Relaxed structures from a DFT study of an O vacancy near the interface of orthorhombic Hf0.5Zr0.5O2(100) on amorphous Al2O3

They can include metastable forms and reference structures, such as a clean host or a free molecule. Learned potentials proposed many of the starting structures, and made any amorphous part.

A periodic cell (Al54Hf25O180Zr25), relaxed in r2SCAN:
284
Lattice="11.3069 0 0 0.0483 11.343 0 0 0 24.4208" pbc="T T T"
O 7.1 3.961 0.049
O 6.186 1.595 0.085
O 3.614 8.185 0.112
O 7.525 8.686 0.106
O 4.474 10.78 0.089
O 1.382 3.404 0.162
O 4.683 4.48 0.214
O 8.614 6.117 0.156
O 10.072 10.083 0.381
O 8.955 2.174 0.484
O 11.12 6.448 0.514
O 1.794 10.986 0.531
Zr 6.409 11.101 0.934
Zr 4.132 6.388 1.049
Zr 1.897 1.644 1.139
Zr 8.855 4.256 1.146
Zr 11.088 8.318 1.228
Hf 1.067 5.065 1.416
Hf 9.858 0.619 1.547
Hf 5.528 3.044 1.456
Hf 7.537 7.215 1.5
Hf 3.238 9.736 1.456
O 3.774 1.822 1.798
O 8.154 10.946 1.959
O 10.641 4.033 2.064
O 1.534 8.599 2.065
O 5.915 6.167 2.222
O 9.428 7.925 2.417
O 0.397 1.141 2.5
O 2.783 5.643 2.528
O 5.074 10.217 2.467
O 7.294 3.416 2.564
O 6.053 1.219 2.697
O 3.85 8.003 2.729
O 1.617 3.4 2.783
O 8.356 5.674 2.792
O 10.556 10.28 2.862
O 0.357 6.406 3.099
O 7.076 8.54 3.103
O 2.628 10.943 3.122
O 9.373 1.765 3.214
O 4.858 3.938 3.217
Zr 4.332 0.652 3.719
Zr 8.783 9.666 3.706
Zr 11.128 2.9 3.784
Zr 2.097 7.437 3.788
Zr 6.571 5.138 3.865
Hf 7.538 1.854 4.075
Hf 3.052 4.094 4.114
Hf 9.863 6.38 4.073
Hf 5.307 8.666 4.083
Hf 0.786 10.906 4.101
O 3.147 2.028 4.621
O 0.92 8.866 4.646
O 7.693 11.124 4.619
O 9.974 4.345 4.657
O 5.414 6.622 4.693
O 0.123 1.288 5.138
O 2.388 5.835 5.136
O 9.192 8.107 5.092
O 4.666 10.401 5.12
O 6.915 3.543 5.197
O 5.78 1.316 5.366
O 1.285 3.565 5.408
O 8.07 5.847 5.381
O 3.53 8.14 5.378
O 10.346 10.382 5.44
O 8.816 2.03 5.833
O 4.32 4.299 5.844
O 11.101 6.574 5.815
O 6.598 8.858 5.807
O 2.061 11.09 5.84
Zr 1.925 1.799 6.411
Zr 8.721 4.099 6.417
Zr 4.204 6.379 6.411
Zr 10.983 8.641 6.406
Zr 6.487 10.915 6.387
Hf 9.958 0.626 6.732
Hf 5.471 2.887 6.748
Hf 0.94 5.158 6.733
Hf 7.738 7.434 6.716
Hf 3.239 9.708 6.742
O 3.766 1.713 7.284
O 10.558 3.991 7.296
O 6.06 6.265 7.25
O 1.511 8.591 7.3
O 8.299 10.821 7.299
O 2.71 5.671 7.728
O 0.434 1.116 7.755
O 7.24 3.423 7.789
O 9.495 7.964 7.769
O 5.028 10.212 7.797
O 6.13 1.161 8.029
O 8.427 5.687 7.995
O 3.879 7.97 7.995
O 1.583 3.402 8.052
O 10.627 10.212 8.052
O 9.37 1.777 8.49
O 4.868 3.979 8.492
O 0.34 6.307 8.464
O 7.141 8.523 8.473
O 2.661 10.798 8.513
Zr 4.371 0.587 9.046
Zr 6.592 5.181 9.034
Zr 2.101 7.4 9.013
Zr 11.077 2.889 9.054
Zr 8.822 9.724 9.087
Hf 0.802 10.828 9.316
Hf 7.561 1.882 9.414
Hf 3.068 4.023 9.369
Hf 9.837 6.423 9.36
Hf 5.351 8.6 9.411
O 5.309 6.553 9.804
O 3.143 1.964 9.904
O 0.891 8.805 9.938
O 10.039 4.401 9.986
O 7.7 11.187 9.961
O 0.137 1.211 10.329
O 2.372 5.741 10.256
O 6.939 3.6 10.399
O 9.27 8.146 10.439
O 4.709 10.353 10.503
O 8.015 5.917 10.555
O 5.707 1.358 10.709
O 1.279 3.485 10.726
O 3.486 8.094 10.667
O 10.33 10.441 10.676
O 8.858 2.079 11.144
O 6.699 8.875 11.062
O 4.278 4.222 11.209
O 11.063 6.634 11.234
O 2.043 10.92 11.213
Zr 1.879 1.573 11.53
Zr 4.073 6.288 11.628
Zr 8.607 4.23 11.664
Zr 11.02 8.728 11.651
Zr 6.504 10.892 11.724
Hf 0.801 5.076 11.896
Hf 9.998 0.722 12.078
Hf 7.798 7.442 12.054
Hf 3.395 9.586 12.128
Hf 5.36 2.789 12.196
O 5.891 6.605 12.329
O 10.458 4.117 12.634
O 8.46 10.768 12.635
O 3.438 1.951 12.738
O 2.327 5.986 12.75
O 1.439 8.594 12.84
O 0.388 1.623 12.944
O 7.091 3.483 12.986
O 8.404 5.747 13.135
O 6.228 1.007 13.206
O 9.524 8.178 13.234
O 5.163 10.004 13.175
O 10.912 10.36 13.322
O 3.864 7.773 13.414
O 9.416 2 13.874
Al 10.963 2.99 13.939
O 1.37 3.884 13.876
Al 5.732 7.636 13.917
O 2.842 10.463 13.915
Al 9.223 9.86 14.024
Al 2.89 2.893 14.148
O 4.407 3.788 14.099
Al 2.128 7.197 14.073
Al 1.191 9.914 14.255
Al 7.904 2.751 14.351
O 0.29 6.405 14.488
Al 6.514 0.303 14.802
Al 7.683 5.771 14.757
Al 10.143 7.376 14.793
O 5.906 5.995 14.852
Al 4.282 9.958 14.948
Al 4.448 5.109 15.223
O 7.984 10.56 15.191
O 2.762 5.813 15.345
O 1.643 8.427 15.33
O 8.108 4.157 15.416
Al 0.974 4.982 15.397
O 5.376 8.534 15.438
O 7.051 1.795 15.501
O 2.365 2.143 15.549
O 10.183 9.051 15.5
O 10.821 3.877 15.578
O 0.822 10.991 15.69
O 8.911 6.615 15.784
O 5.177 11.294 15.78
Al 1.706 0.935 16.512
O 3.324 9.926 16.494
Al 9.383 4.002 16.652
Al 11.124 9.967 16.694
Al 8.306 10.288 16.927
O 4.433 4.835 16.973
Al 6.167 8.151 16.978
Al 2.304 8.641 16.973
Al 7.365 1.972 17.191
O 1.182 5.221 17.23
O 9.117 2.333 17.266
O 7.897 8.638 17.335
O 6.658 6.461 17.438
Al 2.934 5.638 17.513
O 9.887 10.904 17.492
Al 4.41 10.998 17.459
O 7.369 0.266 17.732
Al 8.578 6.888 17.7
O 2.839 0.625 17.839
O 0.526 1.42 17.758
O 3.143 7.357 17.788
O 6.486 3.218 17.89
Al 5.954 4.85 17.9
O 0.831 9.172 17.884
O 5.373 9.398 17.919
O 9.02 5.081 18.003
Al 10.166 1.231 18.183
O 10.366 7.164 18.264
Al 0.227 5.842 18.602
O 5.114 0.31 18.963
Al 1.695 1.078 19.174
O 3.131 5.33 19.325
Al 0.091 8.321 19.337
Al 6.931 0.08 19.448
O 1.243 6.968 19.508
Al 5.016 9.196 19.601
O 5.884 4.934 19.668
O 8.004 6.816 19.714
O 10.195 2.079 19.771
O 1.692 2.826 19.767
O 10.867 4.715 19.784
Al 3.083 7.224 19.784
O 3.241 9.187 19.84
O 5.007 7.465 19.885
Al 9.058 5.122 19.964
O 0.562 11.191 19.99
O 8.753 0.139 20.081
O 9.865 8.9 20.147
O 6.807 1.619 20.342
O 4.466 2.828 20.322
O 8.138 3.683 20.319
Al 3.066 3.866 20.263
Al 6.331 6.453 20.338
O 6.416 10.006 20.346
Al 4.499 1.072 20.421
Al 0.086 3.173 20.41
O 2.816 0.528 20.492
Al 6.289 3.372 20.463
Al 8.596 1.947 20.642
Al 2.082 10.237 20.745
Al 10.265 10.598 20.663
O 0.859 8.928 20.985
Al 8.922 7.703 21.143
O 9.327 5.992 21.567
O 3.056 7.164 21.815
O 2.52 4.289 21.949
O 5.03 0.3 21.961
O 7.753 8.716 22.036
O 0.207 2.748 22.123
O 6.441 6.253 22.078
Al 6.343 10.293 22.097
O 6.233 3.517 22.277
O 8.732 2.053 22.407
O 0.471 6.353 22.445
Al 0.281 8.113 22.42
O 2.797 10.101 22.419
O 10.316 10.569 22.415
Al 2.13 5.899 22.647
O 5.309 8.898 22.561
Al 3.606 8.556 22.803
Al 1.785 2.975 22.916
O 9.873 7.989 22.906
Al 3.66 0.15 23.089
Al 6.599 7.778 23.11
Al 10.059 5.998 23.294
O 2.725 1.594 23.384
Al 7.286 2.489 23.396
Al 10.176 2.465 23.422
Al 6.047 4.978 23.398
Al 8.852 9.588 23.409
O 7.441 10.876 23.387
O 10.028 4.221 23.774
O 0.819 8.938 23.843
Al 0.25 10.682 23.827
O 11.136 1.103 24.243
O 5.91 6.685 24.327
O 2.407 5.837 24.379

A periodic cell (Al54Hf25O180Zr25, charge +2), relaxed in r2SCAN:
284
Lattice="11.3069 0 0 0.0483 11.343 0 0 0 24.4208" pbc="T T T"
O 6.202 1.579 0.096
O 7.105 3.957 0.066
O 3.619 8.18 0.106
O 7.5 8.706 0.111
O 4.486 10.766 0.086
O 1.395 3.401 0.174
O 4.687 4.472 0.217
O 8.617 6.122 0.154
O 10.072 10.087 0.373
O 8.947 2.166 0.46
O 11.124 6.448 0.516
O 1.802 10.98 0.528
Zr 6.422 11.077 0.924
Zr 4.139 6.38 1.04
Zr 1.909 1.636 1.138
Zr 8.864 4.259 1.14
Zr 11.092 8.325 1.215
Hf 1.073 5.064 1.41
Hf 9.866 0.619 1.534
Hf 5.539 3.033 1.451
Hf 7.539 7.218 1.49
Hf 3.243 9.728 1.451
O 3.785 1.811 1.811
O 8.165 10.945 1.965
O 10.648 4.027 2.065
O 1.539 8.593 2.062
O 5.921 6.173 2.224
O 9.436 7.924 2.41
O 0.404 1.137 2.495
O 2.791 5.637 2.524
O 5.079 10.211 2.47
O 7.306 3.41 2.563
O 6.066 1.21 2.701
O 3.857 7.998 2.732
O 1.628 3.391 2.786
O 8.367 5.674 2.79
O 10.572 10.273 2.852
O 0.369 6.397 3.106
O 7.087 8.541 3.105
O 2.636 10.939 3.122
O 9.385 1.764 3.206
O 4.872 3.935 3.216
Zr 4.343 0.645 3.705
Zr 8.794 9.664 3.688
Zr 11.138 2.894 3.771
Zr 6.584 5.131 3.849
Zr 2.105 7.432 3.775
Hf 7.55 1.848 4.057
Hf 3.066 4.089 4.098
Hf 9.874 6.38 4.06
Hf 5.316 8.662 4.074
Hf 0.797 10.902 4.086
O 3.169 2.025 4.634
O 0.938 8.865 4.65
O 7.711 11.121 4.628
O 9.997 4.347 4.663
O 5.437 6.622 4.698
O 0.144 1.281 5.136
O 2.408 5.828 5.127
O 9.21 8.103 5.087
O 4.681 10.396 5.13
O 6.932 3.535 5.186
O 5.791 1.312 5.365
O 1.298 3.559 5.409
O 8.081 5.841 5.383
O 3.542 8.137 5.39
O 10.358 10.38 5.434
O 8.843 2.031 5.827
O 4.337 4.3 5.844
O 11.123 6.576 5.823
O 6.614 8.859 5.809
O 2.08 11.084 5.849
Zr 1.947 1.793 6.393
Zr 8.745 4.09 6.393
Zr 4.221 6.374 6.388
Zr 11.005 8.642 6.387
Zr 6.503 10.912 6.369
Hf 9.981 0.624 6.713
Hf 5.487 2.881 6.719
Hf 0.969 5.156 6.704
Hf 7.76 7.434 6.691
Hf 3.261 9.71 6.736
O 3.781 1.718 7.311
O 10.578 4.018 7.319
O 6.069 6.279 7.265
O 1.535 8.6 7.318
O 8.313 10.829 7.31
O 2.726 5.676 7.715
O 0.452 1.115 7.753
O 7.244 3.425 7.758
O 9.514 7.956 7.753
O 5.051 10.211 7.822
O 6.147 1.165 8.027
O 1.615 3.398 8.05
O 8.446 5.673 7.996
O 3.919 7.962 8.022
O 10.64 10.206 8.047
O 9.396 1.801 8.48
O 4.891 4.001 8.496
O 0.392 6.299 8.483
O 7.157 8.519 8.469
O 2.687 10.806 8.532
Zr 4.393 0.6 9.037
Zr 11.104 2.891 9.033
Zr 6.599 5.181 8.989
Zr 2.135 7.4 8.998
Zr 8.819 9.735 9.064
Hf 3.089 4.022 9.348
Hf 9.887 6.401 9.305
Hf 0.814 10.825 9.291
Hf 7.585 1.907 9.375
Hf 5.375 8.611 9.404
O 3.201 1.99 9.945
O 5.406 6.579 9.909
O 10.099 4.408 10.04
O 0.913 8.802 9.956
O 7.74 11.236 9.96
O 2.489 5.753 10.242
O 0.165 1.201 10.319
O 7.028 3.632 10.348
O 9.311 8.123 10.387
O 8.067 5.917 10.534
O 4.745 10.349 10.556
O 5.745 1.391 10.712
O 1.303 3.497 10.719
O 3.507 8.085 10.693
O 10.329 10.432 10.667
O 6.859 8.962 11.013
O 8.892 2.097 11.145
O 2.075 10.914 11.225
O 4.378 4.263 11.268
O 11.037 6.638 11.273
Zr 1.894 1.572 11.515
Zr 4.061 6.281 11.645
Zr 11.045 8.73 11.624
Zr 8.605 4.189 11.66
Zr 6.561 10.918 11.68
Hf 7.873 7.402 11.844
Hf 0.726 5.029 11.904
Hf 10.029 0.728 12.055
Hf 3.39 9.575 12.116
Hf 5.316 2.733 12.258
O 5.952 7.029 12.424
O 10.393 4.117 12.711
O 2.262 5.979 12.693
O 8.464 10.842 12.662
O 3.407 1.962 12.781
O 1.429 8.602 12.831
O 0.409 1.632 12.924
O 7.105 3.383 12.992
O 8.239 5.79 13.123
O 6.062 0.891 13.216
O 9.312 8.217 13.243
O 5.262 9.695 13.25
O 10.925 10.341 13.296
O 3.715 7.687 13.455
O 9.463 1.93 13.892
O 1.334 3.903 13.863
Al 5.405 7.735 13.942
O 2.892 10.447 13.907
Al 10.978 2.956 13.975
Al 9.261 9.921 14.023
O 4.391 3.788 14.134
Al 2.02 7.154 14.072
Al 2.85 2.916 14.179
Al 1.213 9.911 14.254
Al 7.964 2.69 14.355
O 0.215 6.404 14.492
Al 6.492 0.242 14.806
Al 7.625 5.648 14.783
O 5.866 6.062 14.774
Al 10.057 7.379 14.781
Al 4.272 9.972 15.002
Al 4.409 5.137 15.226
O 7.925 10.446 15.165
O 2.707 5.8 15.304
O 1.622 8.422 15.321
O 8.139 4.091 15.424
Al 0.938 4.973 15.417
O 7.096 1.717 15.46
O 5.441 8.539 15.482
O 10.182 9.045 15.457
O 2.253 2.185 15.562
O 10.816 3.836 15.609
O 8.763 6.662 15.714
O 0.819 10.988 15.667
O 5.151 11.301 15.8
Al 1.63 0.959 16.535
O 3.318 9.895 16.509
Al 9.394 3.907 16.712
Al 11.115 9.96 16.672
Al 8.272 10.237 16.922
O 4.398 4.856 16.964
Al 2.278 8.619 16.975
Al 6.141 8.118 17.063
Al 7.342 1.926 17.168
O 1.166 5.224 17.233
O 9.085 2.264 17.336
O 6.63 6.413 17.431
O 7.866 8.6 17.369
O 9.848 10.852 17.445
Al 4.372 10.998 17.489
Al 2.908 5.629 17.559
O 7.31 0.217 17.688
Al 8.551 6.865 17.713
O 2.8 0.63 17.826
O 0.445 1.362 17.793
O 6.448 3.2 17.785
O 3.146 7.349 17.776
Al 5.913 4.814 17.908
O 0.819 9.177 17.872
O 5.349 9.4 17.945
O 9.043 5.072 17.979
O 10.346 7.179 18.227
Al 10.087 1.122 18.32
Al 0.197 5.857 18.59
O 5.091 0.322 18.974
Al 1.655 1.084 19.178
O 3.13 5.335 19.346
Al 0.072 8.33 19.322
Al 6.914 0.093 19.415
O 1.233 6.982 19.479
Al 5.024 9.196 19.636
O 5.866 4.896 19.669
O 7.999 6.787 19.703
O 10.223 2.148 19.811
O 1.7 2.842 19.75
O 10.866 4.754 19.8
Al 3.076 7.232 19.798
O 8.852 0.199 19.897
O 5.018 7.456 19.872
O 3.245 9.185 19.856
Al 9.059 5.128 19.981
O 0.54 11.183 19.986
O 9.842 8.896 20.14
O 6.849 1.613 20.327
O 4.471 2.816 20.345
O 8.117 3.706 20.312
Al 3.077 3.864 20.275
Al 6.322 6.42 20.336
O 6.448 10.024 20.34
Al 4.458 1.063 20.43
Al 0.116 3.222 20.429
O 2.782 0.529 20.489
Al 6.285 3.355 20.509
Al 8.622 1.993 20.628
Al 2.069 10.234 20.747
Al 10.268 10.585 20.657
O 0.839 8.93 20.975
Al 8.914 7.699 21.148
O 9.312 5.994 21.579
O 3.043 7.17 21.805
O 5.016 0.292 21.952
O 2.537 4.293 21.954
O 7.743 8.704 22.037
O 0.238 2.771 22.136
O 6.424 6.235 22.075
Al 6.335 10.3 22.094
O 6.254 3.489 22.305
O 8.756 2.049 22.391
O 0.467 6.348 22.441
Al 0.278 8.107 22.413
O 2.784 10.105 22.42
O 10.286 10.577 22.405
O 5.297 8.894 22.531
Al 2.129 5.9 22.644
Al 3.595 8.559 22.799
Al 1.811 2.982 22.931
O 9.871 7.992 22.906
Al 3.657 0.143 23.098
Al 6.582 7.773 23.1
Al 10.06 6 23.296
O 2.742 1.596 23.397
Al 7.332 2.467 23.428
Al 10.197 2.468 23.407
Al 6.054 4.962 23.404
Al 8.847 9.588 23.403
O 7.443 10.883 23.37
O 10.031 4.221 23.775
O 0.817 8.942 23.829
Al 0.247 10.684 23.814
O 11.144 1.102 24.236
O 5.918 6.679 24.327
O 2.41 5.837 24.375

A periodic cell (Al54Hf25O180Zr25, charge +1, net moment 1 μB), relaxed in r2SCAN:
284
Lattice="11.3069 0 0 0.0483 11.343 0 0 0 24.4208" pbc="T T T"
O 7.103 3.956 0.042
O 6.19 1.587 0.084
O 3.616 8.182 0.11
O 7.516 8.69 0.102
O 4.477 10.774 0.078
O 1.398 3.397 0.171
O 4.685 4.476 0.211
O 8.619 6.116 0.162
O 10.07 10.08 0.378
O 8.95 2.168 0.471
O 11.126 6.447 0.516
O 1.792 10.979 0.526
Zr 6.412 11.089 0.919
Zr 4.136 6.384 1.04
Zr 1.904 1.631 1.136
Zr 8.855 4.254 1.143
Zr 11.09 8.319 1.222
Hf 5.531 3.041 1.449
Hf 1.074 5.063 1.411
Hf 3.24 9.736 1.449
Hf 9.86 0.621 1.538
Hf 7.539 7.219 1.494
O 3.78 1.823 1.801
O 8.155 10.949 1.956
O 10.644 4.04 2.062
O 1.533 8.608 2.068
O 5.913 6.186 2.225
O 9.43 7.93 2.415
O 0.397 1.149 2.494
O 2.785 5.651 2.529
O 5.075 10.222 2.46
O 7.294 3.424 2.556
O 6.058 1.223 2.698
O 3.847 8.013 2.739
O 1.62 3.408 2.791
O 8.358 5.681 2.796
O 10.559 10.287 2.864
O 0.363 6.416 3.104
O 7.08 8.55 3.099
O 2.629 10.96 3.112
O 9.376 1.778 3.202
O 4.862 3.948 3.212
Zr 4.335 0.662 3.708
Zr 8.78 9.676 3.696
Zr 11.129 2.91 3.775
Zr 2.098 7.448 3.786
Zr 6.572 5.149 3.857
Hf 7.543 1.865 4.061
Hf 3.058 4.108 4.107
Hf 9.867 6.397 4.067
Hf 5.311 8.678 4.078
Hf 0.79 10.918 4.092
O 3.16 2.046 4.625
O 7.707 11.142 4.62
O 9.983 4.364 4.654
O 5.428 6.637 4.703
O 0.942 8.883 4.66
O 0.136 1.301 5.131
O 2.4 5.85 5.146
O 9.205 8.123 5.09
O 4.672 10.414 5.114
O 6.922 3.555 5.184
O 5.785 1.333 5.367
O 1.291 3.584 5.414
O 8.073 5.862 5.389
O 3.544 8.152 5.407
O 10.362 10.397 5.445
O 8.837 2.056 5.82
O 4.331 4.328 5.845
O 11.115 6.594 5.824
O 6.615 8.883 5.796
O 2.077 11.108 5.839
Zr 1.933 1.817 6.399
Zr 8.738 4.113 6.399
Zr 4.216 6.396 6.41
Zr 11 8.66 6.408
Zr 6.491 10.932 6.376
Hf 9.967 0.645 6.719
Hf 5.478 2.908 6.729
Hf 0.967 5.185 6.725
Hf 7.754 7.462 6.702
Hf 3.242 9.73 6.746
O 3.771 1.758 7.29
O 10.572 4.05 7.302
O 6.06 6.317 7.275
O 1.527 8.614 7.336
O 8.302 10.859 7.302
O 0.437 1.143 7.748
O 7.237 3.455 7.759
O 2.729 5.701 7.757
O 9.506 7.98 7.759
O 5.029 10.245 7.791
O 6.131 1.201 8.032
O 8.434 5.711 8.004
O 1.595 3.435 8.054
O 3.903 7.988 8.064
O 10.62 10.233 8.058
O 9.38 1.838 8.469
O 4.88 4.044 8.499
O 0.384 6.333 8.489
O 7.145 8.573 8.451
O 2.664 10.845 8.508
Zr 4.372 0.632 9.032
Zr 11.079 2.933 9.042
Zr 6.608 5.207 9.007
Zr 2.134 7.424 9.057
Zr 8.792 9.767 9.085
Hf 9.88 6.433 9.324
Hf 0.799 10.864 9.295
Hf 7.577 1.946 9.383
Hf 3.068 4.062 9.358
Hf 5.372 8.645 9.43
O 3.159 2.023 9.905
O 5.487 6.63 9.947
O 7.736 11.284 9.946
O 10.032 4.427 9.985
O 0.917 8.837 9.969
O 0.131 1.245 10.31
O 2.403 5.762 10.312
O 7.013 3.668 10.364
O 9.303 8.156 10.399
O 4.731 10.392 10.483
O 8.067 5.96 10.57
O 5.708 1.424 10.72
O 1.277 3.541 10.736
O 10.33 10.46 10.674
O 3.531 8.115 10.772
O 6.862 9.019 10.997
O 8.872 2.134 11.143
O 4.354 4.255 11.243
O 2.05 10.977 11.174
O 11.053 6.665 11.278
Zr 1.864 1.631 11.499
Zr 11.034 8.759 11.639
Zr 8.63 4.236 11.68
Zr 4.141 6.253 11.666
Zr 6.519 10.976 11.694
Hf 0.848 5.136 11.944
Hf 7.848 7.458 11.879
Hf 9.999 0.752 12.053
Hf 3.37 9.692 12.116
Hf 5.335 2.773 12.272
O 5.948 7.159 12.519
O 8.45 10.841 12.637
O 3.413 1.94 12.738
O 10.445 4.18 12.661
O 2.328 6.17 12.766
O 0.392 1.655 12.927
O 1.397 8.667 12.862
O 7.091 3.517 13.006
O 8.274 5.841 13.142
O 5.174 10.068 13.111
O 6.257 1.057 13.226
O 9.33 8.244 13.245
O 10.889 10.394 13.314
O 9.425 1.986 13.842
O 1.385 3.931 13.826
Al 10.961 3.003 13.926
O 3.687 8.127 13.857
O 2.803 10.59 13.886
Al 9.237 9.947 14.021
Al 2.02 7.281 14.142
Al 5.305 7.402 14.113
Al 2.842 2.846 14.162
O 4.41 3.649 14.176
Al 7.885 2.658 14.324
Al 1.176 9.994 14.251
O 0.228 6.416 14.488
Al 6.468 0.256 14.802
Al 7.698 5.602 14.795
Al 10.068 7.398 14.784
O 5.93 5.89 14.884
Al 4.252 9.849 14.852
Al 4.389 5.039 15.2
O 7.94 10.507 15.165
O 8.177 4.043 15.418
Al 0.96 4.98 15.403
O 2.714 5.808 15.359
O 1.448 8.488 15.388
O 5.703 8.533 15.366
O 7.052 1.731 15.507
O 10.114 9.065 15.483
O 2.223 2.224 15.584
O 10.842 3.838 15.573
O 8.81 6.633 15.735
O 0.776 11.025 15.687
O 5.111 11.233 15.722
O 3.371 9.77 16.426
Al 1.617 0.968 16.527
Al 9.43 3.89 16.693
Al 11.134 9.919 16.67
Al 8.326 10.241 16.902
O 4.405 4.818 16.96
Al 6.242 8.127 17.002
Al 2.26 8.609 16.987
Al 7.364 1.928 17.192
O 1.156 5.201 17.235
O 9.115 2.253 17.328
O 6.666 6.42 17.446
O 7.938 8.605 17.382
Al 4.38 10.927 17.398
Al 2.909 5.608 17.523
O 9.892 10.847 17.474
O 7.348 0.207 17.688
Al 8.587 6.849 17.716
O 2.788 0.534 17.781
O 0.474 1.401 17.808
O 6.486 3.203 17.844
O 3.114 7.325 17.781
Al 5.925 4.82 17.896
O 0.829 9.183 17.913
O 5.375 9.349 17.893
O 9.078 5.05 17.976
O 10.367 7.163 18.24
Al 10.122 1.122 18.302
Al 0.206 5.83 18.602
O 5.091 0.267 18.918
Al 1.68 1.051 19.163
O 3.126 5.311 19.328
Al 0.082 8.309 19.339
Al 6.922 0.054 19.399
O 1.231 6.955 19.508
Al 5.019 9.176 19.582
O 5.863 4.901 19.662
O 8.016 6.767 19.708
O 10.212 2.107 19.819
O 1.708 2.807 19.764
O 10.873 4.72 19.811
Al 3.077 7.206 19.78
O 3.243 9.165 19.828
O 8.824 0.16 19.947
O 5.012 7.444 19.872
Al 9.066 5.1 19.984
O 0.549 11.177 19.994
O 9.854 8.876 20.152
O 6.826 1.585 20.306
O 4.473 2.792 20.305
O 8.118 3.676 20.307
Al 3.079 3.844 20.263
Al 6.327 6.419 20.326
O 6.431 9.993 20.323
Al 4.491 1.035 20.384
Al 0.115 3.18 20.425
O 2.812 0.499 20.459
Al 6.281 3.343 20.465
Al 8.606 1.955 20.629
Al 2.082 10.215 20.733
Al 10.271 10.571 20.66
O 0.849 8.92 20.984
Al 8.92 7.68 21.151
O 9.318 5.973 21.584
O 3.053 7.157 21.809
O 5.026 0.281 21.932
O 2.54 4.28 21.948
O 7.749 8.699 22.029
O 0.228 2.756 22.138
O 6.434 6.234 22.068
Al 6.339 10.28 22.078
O 6.233 3.489 22.275
O 8.737 2.041 22.395
O 0.472 6.339 22.447
Al 0.282 8.098 22.419
O 2.796 10.094 22.409
O 10.289 10.565 22.41
O 5.305 8.886 22.545
Al 2.134 5.889 22.64
Al 3.603 8.549 22.797
Al 1.804 2.973 22.925
O 9.873 7.979 22.907
Al 3.665 0.141 23.073
Al 6.591 7.766 23.099
Al 10.063 5.99 23.299
O 2.736 1.585 23.383
Al 7.3 2.475 23.399
Al 10.183 2.462 23.41
Al 6.047 4.963 23.388
Al 8.848 9.581 23.402
O 7.435 10.87 23.367
O 10.031 4.215 23.778
O 0.816 8.937 23.835
Al 0.243 10.678 23.818
O 11.135 1.097 24.236
O 5.914 6.674 24.32
O 2.411 5.832 24.375
